r2SCAN-D4/SMD//B3LYP-D4 gives the aqueous reaction H3PO4 + Zn(OH)(SH)(H2O)2 → Zn(OH)(OP(O)(OH)2)(H2O)2 + H2S (1 molar in pure water, molecules treated as undissociated, explicit solvent omitted) (remark: checked against only a few measurements) a Gibbs free energy of reaction at 25 °C of -22.9 kJ/mol.

HISS gives a fluorine–scandium defect pair (FN–ScGa) in Ga1 N1 (M$_{tot}$ = 1 μ_B at q = +1, M$_{tot}$ = 0 μ_B at q = 0) (remark: one charge is never the lowest (negative U); it has rearranged away from the named sites; such values missed their lab check) a reorganisation energy λ for q = +1, starting at the q = 0 equilibrium geometry of 1.15 eV, a Huang–Rhys factor in charge state +1, starting from the geometry of charge state 0 of 38, an effective harmonic phonon energy of the q = +1 potential energy curve in the +1/0 configuration coordinate diagram of 28 meV, a reorganisation energy λ for q = 0, starting at the q = +1 equilibrium geometry of 1.06 eV, a Huang–Rhys factor in charge state 0, starting from the geometry of charge state +1 of 33 and an effective harmonic phonon energy of the q = 0 potential energy curve in the +1/0 configuration coordinate diagram of 29 meV.

DFT (r2SCAN) predicts that Ta dissolved in hexagonal B2 Hf1 in P6/mmm (chemical potentials bounded by the elemental phases or spontaneous vacancy formation, competing compounds not considered) (remark: this method missed its lab check; may not be converged with the cell's size; this route is in doubt) has an equilibrium activation energy for diffusion by the Hf vacancy mechanism, relative to its most stable site (Hf-rich limit) of 11.61 eV and an activation energy for Hf-vacancy-mediated diffusion at equilibrium under B-rich conditions, referenced to the most stable site of 8.40 eV.

HSE06 on r2SCAN geometries gives an O atom (bonded to 1 Ga and 2 Zn; 2.75 Å from the defect) at an O vacancy (charge +2; the missing O was bonded to 1 Ga and 2 Zn; nearest metals Zn at 1.9 Å, Ga at 2.4 Å, Zn at 2.4 Å, Ga at 2.7 Å and Zn at 2.8 Å) in amorphous oxide of Ga and Zn in the atomic ratio 1:1 (remark: such values missed their lab check; a learned potential made the glass) a nuclear quadrupole coupling constant C_Q of ¹⁷O of 5.35 MHz.

hybrid DFT (HSE06) gives a Si dangling bond (backed by two Si and one Ge, a centre of the Pb family) with added H near the interface of SiO$_2$/Si$_{0.5}$Ge$_{0.5}$(001) strained to Si (0.9 Å from interface 1 on the Si$_{0.5}$Ge$_{0.5}$ side) (remark: one site in one model; a lower structure may be missing; this method missed its lab check) an E$_{bind}$(H) referenced to H interstitial 8.4 Å deep in Si$_{0.5}$Ge$_{0.5}$, E$_F$ at valence-band maximum of Si$_{0.5}$Ge$_{0.5}$, positive for binding of 2.48 eV, a dissociation energy to interstitial H 8.4 Å inside the Si$_{0.5}$Ge$_{0.5}$, Fermi level at the middle of the Si$_{0.5}$Ge$_{0.5}$ band gap of 2.52 eV and a binding energy (positive if bound) relative to interstitial H 8.4 Å into the Si$_{0.5}$Ge$_{0.5}$, Fermi level at the CBM of Si$_{0.5}$Ge$_{0.5}$ of 1.78 eV.

r2SCAN+rVV10 gives the reaction H2S(g) → SH* + H* (dissociative adsorption; SH goes to the Ga atom and H to the As atom) at the two atoms of one dimer (bare Ga and bare As) on clean GaAs(001)-c(4×4)α surface (central dimer of the block, 1.28 nm² surface cell) a TS distance between the S and Ga atoms that become bonded of 2.39 Å, a TS distance between the H and As atoms that become bonded of 1.72 Å, a transition-state interatomic distance of the S–H bond broken in the reaction of 1.83 Å and a ν$_i$(TS), lower bound of 789 cm⁻¹.

HSE06 on r2SCAN geometries predicts that an O atom (bonded to 2 In and 1 Ga; 1.66 Å from the defect) at interstitial H (charge -1; as a hydroxyl; nearest metals Ga at 2.3 Å, Zn at 2.6 Å, In at 2.7 Å, Ga at 2.8 Å and In at 2.8 Å) in amorphous In-Ga-Zn-O (In:Ga:Zn = 3:1:2) (remark: such values missed their lab check; a learned potential made the glass; it may ionize in a larger cell; metals trap two of the electrons, and in HSE06 such forms are almost never as stable as charge +1) has a nuclear quadrupole coupling constant C_Q of ¹⁷O of 3.78 MHz.

hybrid DFT (HSE06) gives a fluorine–magnesium defect pair (FO–MgAl) in α-Al$_2$O$_3$ in R$\bar{3}$c (charge -1, spin 1/2, about C1 symmetry, nucleus: O with 4 Al at 1.86 to 1.99 Å, 1.9 Å from the atom with the most spin) (remark: this charge is never the stable one) a ¹⁷O principal hyperfine coupling constant (smallest in magnitude) of -61.4 MHz, an intermediate-magnitude principal value of the ¹⁷O hyperfine tensor of -61.5 MHz, a ¹⁷O principal hyperfine coupling constant (largest in magnitude) of -70.9 MHz and a core spin-polarisation contribution to A$_{iso}$(¹⁷O) of 1.13 MHz.

DD-RSH-CAM predicts that the tungsten interstitial (W$_{\mathrm{i}}$) in cubic Mg1 Se8 Zn7 in F$\bar{4}$3m (ordered phase of the alloy) (remark: a lower state may be missing; this method missed its lab check) has a most positive stable charge of 3 e and a lowest thermodynamically stable charge state of 0.00 e.

B3LYP-D4/C-PCM with no outer waters gives WCl(OH)$_5$²⁻ (aq) (six-coordinate octahedral, total spin 1) a max. harmonic vib. freq. of 3786 cm⁻¹.

DD-PBE0 + transition-state theory with r2SCAN prefactors predicts that interstitial H in amorphous In-W oxide (In:W = 5:1) (remark: a learned potential made the glass; the activation energy is too high, to judge by measurements on In-Ga-Zn oxides) has a sample-to-sample standard deviation of the diffusion activation energy, charge +1, 100–400 °C of 0.23 eV.

hybrid DFT (HSE06) gives the (V_O + F) complex near the interface of Al-doped HfO$_2$/SiO$_2$ on Si(001) (0.5 Å into the amorphous SiO2 from interface 2, the first interface of SiO2 with HfO2) (remark: one site in one model; the passivant doesn't stay bonded at the defect; includes a wider rearrangement of the stack; this method missed its lab check) a thermodynamic transition level ε(+1/-1) relative to the Si valence band maximum of 0.44 eV.

PBEsol on rescaled r2SCAN geometries gives interstitial C in TiB2 in P6/mmm (most stable site, C taken from CH4 with release of H2) (remark: not checked against measurements) an energy of solution ΔE$_{sol}$ (ZPE not included) of 7.30 eV and a ZPE-corrected solution energy (ZPE from r2SCAN) of 6.76 eV.

harmonic transition-state theory on rev-vdW-DF2 predicts that SiH$_2$Cl$_2$* → SiHCl$_2$* + H* on NiSi(111) (Ni/Si-terminated) with 1.9 nm⁻² of preadsorbed N,N'-dimethylacetamidinate (1.54 nm² cell, Me-amd: N,N'-dimethylacetamidinate) (remark: this method missed its lab check on clean surfaces' barriers; the barrier may be too high, as the path starts above the reactants' lowest state; the layer rearranges into a higher form than its reference, and a lower one may exist; the search may have missed a lower arrangement of the layer; the saddle is mainly another motion than the bond's breaking) has a decadic logarithm of the reactive sticking coefficient at 300 °C in the absence of blocking by the layer of -2.8.

binary-encounter-Bethe (BEB) theory on G0W0 levels//ωB97X-D3(BJ) predicts that gaseous InH2(iPr) (name: dihydrido(isopropyl)indium) (remark: not checked against measurements) has a rate coefficient for ionization by electron impact (Maxwell–Boltzmann distribution, k_BT_e = 2 eV) of 4.4e-16 m³/s, a rate coefficient for ionization by electron impact (Maxwell–Boltzmann distribution, k_BT_e = 3 eV) of 3.4e-15 m³/s, a rate coefficient for ionization by electron impact (Maxwell–Boltzmann distribution, k_BT_e = 5 eV) of 2.1e-14 m³/s and a rate coefficient for ionization by electron impact (Maxwell–Boltzmann distribution, k_BT_e = 10 eV) of 1e-13 m³/s.

optB88-vdW//rev-vdW-DF2 gives HCOOH adsorbed on Rh(111) precovered with 3.0 PF3 per nm² (1.01 nm² cell) (remark: the same calculation in rev-vdW-DF2 missed its lab check on clean surfaces) a chemisorption or physisorption energy (negative if bound) of -0.89 eV.